First-principles data

1. Ag₅Pb₂O₆ (P-31m): r2SCAN meta-GGA mean density of states in a window of roughly ±0.4 eV centred on EF 0.101 states/eV per atom
2. Cu₅Si₂S₇ (P1): rMS-RPBEl mean density of states in a window of roughly ±0.4 eV centred on EF 0.437 states/eV per atom
3. Co₂WSi₂ (I4/mmm), Ti_{W}, 1 out of 5: DFT (PBEsol) (remark: doubtful: the average over energy may be far from the value at the Fermi level itself, and can even change the other way) mean density of states in a window of roughly ±0.4 eV centred on EF 0.650 states/eV per atom
4. Y₄AuGaO (P2₁/m): DFT (PBEsol) mean density of states in a window of roughly ±0.4 eV centred on EF 0.445 states/eV per atom
5. 1T-hafnium ditelluride (P-3m1), Nb_{Hf}, 1 out of 9: HSEsol mean density of states in a window of roughly ±0.4 eV centred on EF 0.245 states/eV per atom
6. Sr₂CaLaIr (P4/mmm), Au_{Ir}, 1 out of 6: r2SCAN meta-GGA mean density of states in a window of roughly ±0.4 eV centred on EF 0.811 states/eV per atom
7. IrPt₄Ni₇ (P-3m1), Pd_{Ni} (site 1 of 4), with 14.3% palladium: MS0 mean density of states in a window of roughly ±0.4 eV centred on EF 0.693 states/eV per atom, spin polarization near the Fermi level -16.54 %, net spin magnetization integrated over the cell 6.544 μB, max. atomic spin moment ms 1.077 μB
8. Sr2AuGe3 (Fmmm): r2SCAN meta-GGA mean density of states in a window of roughly ±0.4 eV centred on EF 0.217 states/eV per atom
9. YPdAl₅ (P4/mmm), Hᵢ[0], periodic cell with 28 atoms: r²SCAN+SOC mean density of states in a window of roughly ±0.4 eV centred on EF 0.260 states/eV per atom
10. Pt₄SSe₇ (P3m1), Liᵢ[0], periodic cell with 36 atoms: vdW-DF-C09 mean density of states in a window of roughly ±0.4 eV centred on EF 0.297 states/eV per atom
11. HfV (Pm-3m): MN15-L mean density of states in a window of roughly ±0.4 eV centred on EF 0.534 states/eV per atom, spin polarization near the Fermi level -76.24 %, max. atomic spin moment ms 2.223 μB
12. Ti₂RuPt₅ (Pbam), Pt_{Ru}[0], periodic cell with 32 atoms: OFR2 mean density of states in a window of roughly ±0.4 eV centred on EF 0.496 states/eV per atom
13. Cu₂Te (copper(I) telluride) (C2/m), Te_{Cu}[0] (11-fold site), periodic cell with 24 atoms: rVV10 mean density of states in a window of roughly ±0.4 eV centred on EF 0.316 states/eV per atom
14. Ta₄RhGa (I422): r2SCAN meta-GGA mean density of states in a window of roughly ±0.4 eV centred on EF 0.845 states/eV per atom
15. CoNi₄Ag₃ (Cmmm): DFT (PBEsol) mean density of states in a window of roughly ±0.4 eV centred on EF 1.225 states/eV per atom, spin polarization near the Fermi level -65.63 %, max. atomic spin moment ms 1.866 μB, magnetocrystalline anisotropy energy E_MCA (positive favors an easy axis) 0.015 meV atom⁻¹, magnetocrystalline anisotropy constant K (K > 0 for an easy axis) 0.184 MJ/m³, mL (most magnetic element) 0.103 μB
16. Hf₄Mn₃Ir (Pmmm): DFT-LDA mean density of states in a window of roughly ±0.4 eV centred on EF 1.022 states/eV per atom, spin polarization near the Fermi level -18.31 %, max. atomic spin moment ms 0.322 μB
17. Rb2NaMgF6 (Fm-3m), Sc substituting for Mg, 1 in 4: SCAN mean density of states in a window of roughly ±0.4 eV centred on EF 1.273 states/eV per atom
18. RuCo₂Ni₃Al₆ (Pmm2), Mn_{Ni} (next to 8 Al, 5 Ni and 1 Ru), 1 out of 6: DFT (PBEsol) mean density of states in a window of roughly ±0.4 eV centred on EF 0.516 states/eV per atom, spin polarization near the Fermi level 1.08 %, net spin magnetization integrated over the cell 0.412 μB, max. atomic spin moment ms 0.166 μB
19. PdNi7 (Fm-3m), neutral Ni vacancy (next to 12 Ni), 32-atom cell: DFT (PBEsol) mean density of states in a window of roughly ±0.4 eV centred on EF 1.510 states/eV per atom, spin polarization near the Fermi level -63.20 %, net spin magnetization integrated over the cell 18.27 μB, max. atomic spin moment ms 0.761 μB
20. ScZrN₂ (P4/mmm), Sb_{Sc}, 1 out of 8: DFT (PBEsol) mean density of states in a window of roughly ±0.4 eV centred on EF 0.225 states/eV per atom
21. Mg₃Pd₂Ag₃ (P-62m): HISS mean density of states in a window of roughly ±0.4 eV centred on EF 0.266 states/eV per atom
22. Ag₃Al₅ (P-4m2), Pd_{Ag} (next to 4 Ag and 8 Al), 1 out of 12: r2SCAN meta-GGA mean density of states in a window of roughly ±0.4 eV centred on EF 0.348 states/eV per atom
23. Cu₄SiGeTe₆ (Cm): PBEsol+D3(BJ) mean density of states in a window of roughly ±0.4 eV centred on EF 0.229 states/eV per atom
24. monteponite (cadmium oxide), Ta_{Cd}, 1 out of 16: DFT-LDA mean density of states in a window of roughly ±0.4 eV centred on EF 0.095 states/eV per atom
25. Ru₂NiAgAl₆ (Amm2), Ni_{Ru}[0] (next to 9 Al, 1 Ni and 4 Ru), periodic cell with 30 atoms: DFT (PBEsol) mean density of states in a window of roughly ±0.4 eV centred on EF 0.297 states/eV per atom
26. Cu2STe (P4mm), Br substituting for S, 25% Br: r²SCAN+D3(BJ) mean density of states in a window of roughly ±0.4 eV centred on EF 0.532 states/eV per atom
27. Ta₅B₂P (Fmmm): HSE06 hybrid DFT mean density of states in a window of roughly ±0.4 eV centred on EF 0.163 states/eV per atom
28. Pd₂InO₄ (C2/c): HSEsol mean density of states in a window of roughly ±0.4 eV centred on EF 0.098 states/eV per atom
29. Pd₃NiSe₆ (R3), V_{Se}[0] (site 1 of 2), periodic cell with 30 atoms: DFT (PBEsol) mean density of states in a window of roughly ±0.4 eV centred on EF 0.552 states/eV per atom
30. Ge₂Si₅C₅Sn₂ (R3m), Al_{Ge} (site 2 of 2), 1 out of 6: rev-vdW-DF2 mean density of states in a window of roughly ±0.4 eV centred on EF 0.138 states/eV per atom
31. V3MnGa2C2 (P3m1), neutral H interstitial, 32-atom cell: DFT (PBEsol) mean density of states in a window of roughly ±0.4 eV centred on EF 0.620 states/eV per atom, spin polarization near the Fermi level 5.77 %, max. atomic spin moment ms 1.522 μB
32. Mg₂InRu₃Co₆C₃ (C2/m): r2SCAN meta-GGA mean density of states in a window of roughly ±0.4 eV centred on EF 0.552 states/eV per atom, spin polarization near the Fermi level -52.15 %, max. atomic spin moment ms 1.072 μB